Simulation summary

Task: estimate the rev-vdW-DF2 with HSE06 band edges result for C-site Ti (Ti_C) in 4H-silicon carbide (Wyckoff 2b, 4 × Si at ⟨d⟩ = 1.88 Å, all Δμ = 0 relative to the elements) (remark: not converged with the cell's size; not checked against measurements).
Answer: defect formation energy E^f for a mid-gap Fermi level 6.42 eV and q minimizing the formation energy E_f(q) at EF = Eg/2 above the VBM 1 e

Task: estimate the LAK + Boltzmann transport result for CsCl-type NiAl(110) with one surface Al vacancy per cell (surface unit cell of area 93 Å²) (remark: the same calculation in r2SCAN missed its lab check on pure metals).
Answer: non-specularity 1 − p of electron scattering (0 if specular) 0.508, surface-scattering contribution to the resistivity–thickness product per surface, thick-film limit, averaged over current directions 7.07 μΩ cm nm, excess resistivity × film thickness per surface, thick-film limit, for current flow along [001] 5.36 μΩ cm nm, excess resistivity × film thickness per surface, thick-film limit, for current flow along [11̄0] 8.78 μΩ cm nm, per-defect diffuse scattering cross section 26.2 Å² and surface-defect resistivity increase times thickness, referred to the clean surface, per 1 nm⁻² of defects 3.64 μΩ cm nm

Q: What does PBE0-D3(BJ)//ωB97X-D3(BJ) give for gaseous RuF3⁺ (triplet, cation of: ruthenium trifluoride) (remark: the singlet is spin-contaminated, so the true gap is probably about twice this; a ground state's spin is unsure)?
A: The singlet energy relative to the triplet (without ZPE) is 0.34 eV.

Task: estimate the a collision-limit estimate on PBE0-D3(BJ) result for the gas-phase reaction W(NtBu)2Br2 → W(NtBu)2Br + Br (remark: not checked against measurements).
Answer: common logarithm of an upper bound on the high-pressure-limit rate constant in s⁻¹ at 200 °C -24.0, common logarithm of an upper bound on the high-pressure-limit rate constant in s⁻¹ at 300 °C -16.6 and common logarithm of an upper bound on the high-pressure-limit rate constant in s⁻¹ at 400 °C -11.5

Task: estimate the r2SCAN+rVV10//rev-vdW-DF2 result for the reaction CH₃C(CH₂)(CH₃)NH₂* + O* → CH₃C(CH)(CH₃)NH₂* + OH* on the Ru(0001) surface (remark: not checked against measurements).
Answer: ΔEr (each adsorbed species calculated separately) 0.44 eV

Task: estimate the r2SCAN+rVV10 result for one H2 molecule in non-crystalline SiO₂ with 1 mol of OH per 6 mol of Si (simulation cell Si₃₆O₇₅H₆) (static structure, most stable location in one simulation box, center-to-nearest-atom distance in undisturbed glass: 2.94 Å, shortest contact: H···O 2.71 Å) (remark: the glass is a bond-switching model).
Answer: atoms-in-molecules (AIM) net molecular charge 0.00 e, guest molecule bond length 0.745 angstrom, max. glass-atom displacement 0.03 angstrom and ΔE_strain of the amorphous host 0.00 eV

Q: What does hybrid DFT (HSE06) give for (N₂)_i in amorphous In–Ga–Zn–O (In:Ga:Zn = 5:1:6) (at a site beside a void where it rests at charge 0 as an N2 molecule, with N bonded to Zn at 2.42 Å, and N bonded to Zn at 2.36 Å, Fermi level at the conduction band minimum, against N2 gas) (remark: a learned potential made the glass; not checked against measurements; without dispersion; one site in one model; includes a lasting rearrangement of the glass)?
A: The E_f (q = 0) is 1.89 eV.

Task: estimate the DFT (PBEsol) result for the band of the symmetric Si-H stretch of SiH3 bonded to Si (one mode per cell) at the reacting site after the step Si2H6(g) → Si2H5* + H* (at the two atoms of one dimer (bare Si and bare Ge)) on Si(001)-2×1 with all other surface sites capped by H (in-plane cell area of 2.4 nm²) (remark: the product may have lower forms).
Answer: average bond length for the stretching mode 1.501 angstrom